DFT results

Within r2SCAN, Mg5ZnAl2 [Cmcm, #63] is found to have a (ρλ)_max (worst transport axis) of 15.4 ×10⁻¹⁶ Ω m². Within r2SCAN, Fe3InSn5 [P6/mmm] is found to have a (ρλ)_max (worst transport axis) of 25.4 ×10⁻¹⁶ Ω m² and a current spin polarisation P of 75 %. Within r²SCAN+rVV10, TiSnS4 [P2/m] is found to have a (ρλ)_max (worst transport axis) of 602 ×10⁻¹⁶ Ω m². Within r2SCAN, CaNi2Si3 [C2/m, #12] is found to have a (ρλ)_max (worst transport axis) of 66.4 ×10⁻¹⁶ Ω m². PdCu3Zn6 [P2_1/m, #11] was studied in r2SCAN, where its (ρλ)_max (worst transport axis) equals 11.3 ×10⁻¹⁶ Ω m². Within r2SCAN, Sc2Ru5AlSi2 [P4/mbm, #127] is found to have a (ρλ)_max (worst transport axis) of 25.3 ×10⁻¹⁶ Ω m². NbNiP2 [P6_3/mmc, #194] was studied in r2SCAN, where its (ρλ)_max (worst transport axis) equals 20.7 ×10⁻¹⁶ Ω m². TaNbSn [I4mm, #107] was studied in r2SCAN, where its (ρλ)_max (worst transport axis) equals 19.5 ×10⁻¹⁶ Ω m². Fe2Pt3Ag [P4/mmm, #123] was studied in r2SCAN, where its (ρλ)_max (worst transport axis) equals 14.5 ×10⁻¹⁶ Ω m² and its current spin polarisation P equals 35 %. Within r2SCAN, La3NiZn2 [Pnma, #62] is found to have a (ρλ)_max (worst transport axis) of 30.1 ×10⁻¹⁶ Ω m². Within r2SCAN, Cr5Ir6Ga [Immm, #71] is found to have a (ρλ)_max (worst transport axis) of 24.6 ×10⁻¹⁶ Ω m². Within r2SCAN, LaAg2Zn3 [Cmcm, #63] is found to have a (ρλ)_max (worst transport axis) of 17.0 ×10⁻¹⁶ Ω m². Within r2SCAN, Zr5NbRu4 [P4/mmm] is found to have a (ρλ)_max (worst transport axis) of 29.0 ×10⁻¹⁶ Ω m². V4NiGa [Cmmm, #65] was studied in r2SCAN, where its (ρλ)_max (worst transport axis) equals 22.9 ×10⁻¹⁶ Ω m². Ag3Te2S [Cmcm, #63] was studied in r²SCAN+rVV10, where its (ρλ)_max (worst transport axis) equals 201 ×10⁻¹⁶ Ω m². Ca2Pt4Ga3Si [P-4m2, #115] was studied in r2SCAN, where its (ρλ)_max (worst transport axis) equals 31.7 ×10⁻¹⁶ Ω m².